Formula	Symmetry	Theory	Remark	ΔEf [eV atom⁻¹]
Au5 Pt3	Cmmm	GGA-PBEsol	-	0.06
Hf1 S8 Sn1 V2	P2/m	r²SCAN+D3(BJ)	-	-1.09
B2 Ca1 Fe2	I4/mmm	GGA-PBEsol	-	-0.28
Ni2 Sn3	P3̄m1	GGA-PBEsol	-	-0.12
C1 Hf1 In2	P6₃/mmc	LDA	-	0.75
Al3 Cu1 Ru1	I4mm	HSE	doubtful: it includes the strain energy of another functional's geometry	-0.54
LiGaSTe	Cc	r²SCAN	-	-0.95
SrCaIrRh3	R3m	vdW-DF3-opt2	doubtful: it includes the strain energy of another functional's geometry	-0.36
Cu8 In3 Sn1	R3m	r²SCAN+SOC	-	0.00
Ba2Fe2OSe2Br2	I4/mmm	LDA	doubtful: it includes the strain energy of another functional's geometry	-1.28
Ta2Rh3	I4/mmm	RPA@r²SCAN	doubtful: it includes the strain energy of another functional's geometry	-0.48
Ag3 Al2 Y1	Cmmm	rSCAN	doubtful: it includes the strain energy of another functional's geometry	-0.34